underdense amorphous InGaZnO4 of density 4.75 g/cm³, Ga atom (bonded to 4 O; 4.00 Å from the defect) at an O vacancy holding one H (charge +1; as H on metal; the missing O was bonded to 3 In; nearest metals In at 2.0 Å, In at 2.2 Å, In at 2.3 Å, Ga at 3.2 Å and Zn at 3.6 Å) / LAK on r²SCAN geometries (remark: such values missed their lab check; a learned potential made the glass) / quadrupole coupling C_Q of ⁷¹Ga: 11.3 MHz